DFT results

bare Ru(0001) slab, Cl atom (in ClGe; bonded to Ge) of reacted GeCl4 (split into ClGe (on Ru) and 3 × Cl (on Ru)), coverage 0.99 per nm²; r²SCAN+rVV10 (remark: other products may be lower); internuclear distance of the chlorine-germanium bond 2.15 Å; vertical distance above the highest heavy atom of the adsorbate-free surface 4.0 Å